Calculated properties

Calculations on VNi5 intermetallic (P-62m) with r²SCAN (remark: without LO-TO splitting) yield a highest-frequency Γ mode without LO–TO splitting of 311 cm-1. With r²SCAN, we obtain for NbNi4Ga intermetallic (C2/m) an electronic density of states near the Fermi level (within about 0.2 eV) of 0.647 states/eV per atom. With PBEsol, we obtain for Ti2Pt2PbSi (titanium platinum lead silicide) (R3m) (remark: doubtful) an average high-frequency dielectric constant of 21.53 and a direction-averaged n(0) of 4.640. Calculations on ScRhPd2 intermetallic (P4/mmm) with PBEsol yield an elastic Debye temperature θD of 375.6 K. With r2SCAN+D3(BJ), we obtain for ZrSSe (P21/m) (biaxially strained by +1.5% in the (100) plane, cell otherwise fixed) a lowest zone-centre optic mode frequency (negative when imaginary) of 64.56 cm-1. With LDA, we obtain for LaNiAs (lanthanum nickel arsenide) (P63/mmc) an electronic density of states near the Fermi level (within about 0.2 eV) of 0.416 states/eV per atom. Calculations on Rb2AcYS4 (rubidium actinium yttrium sulfide) (P2/m) with SevenNet-l3i5 (machine-learned potential) yield a VRH shear modulus G of 20.24 GPa, a polycrystalline Young's modulus (Hill) of 50.55 GPa, an isotropic Poisson ratio (VRH) of 0.249, a longitudinal acoustic velocity (polycrystalline average) of 3.807 km/s, a S-wave velocity of the polycrystalline material of 2.202 km/s and an elastic Debye temperature θD of 232.7 K. With SCAN+rVV10, we obtain for TaNb2B6 (tantalum niobium boride) (R-3m) a V/N of 9.1 Å3/atom. Calculations on LaBiRuAlO6 (R3) (at a pressure of 12 GPa) with r2SCAN+D3(BJ) yield a total magnetic moment per atom of 0.10 μ_B/atom. Calculations on ZrMoSe3Te (P3m1) with vdW-DF-cx yield an electronic density of states near the Fermi level (within about 0.2 eV) of 0.484 states/eV per atom. Calculations on Ag3Au (P63/mmc) with PET-OMAD-S (machine-learned potential) yield a V/N of 16.7 Å3/atom. With PET-OMAD-S (machine-learned potential), we obtain for GaIn2BAs4 (P3m1) (remark: without LO-TO splitting) a highest-frequency Γ mode without LO–TO splitting of 588 cm-1. With r²SCAN, we obtain for Al3Si2N3O4 (I-4m2) a D_calc of 3.815 g/cc, an avg. NN distance rNN of 1.817 Å, a lattice constant a of 3.518 Å, a cell length c of 17.10 Å and an average first-shell bond length around the Al site of 2.399 Å. With r²SCAN, we obtain for RbKMgH4 (I4mm) (at 10 GPa) a relative volume change of -22.81 %. Calculations on Ta2Nb3N5 (P-6m2) with LDA yield an electronic density of states near the Fermi level (within about 0.2 eV) of 0.095 states/eV per atom. Calculations on V5Ni intermetallic (P2/m) (under biaxial strain of +0.5% in the (001) plane) with HSE06 yield a calculated E_gap of 0.00 eV.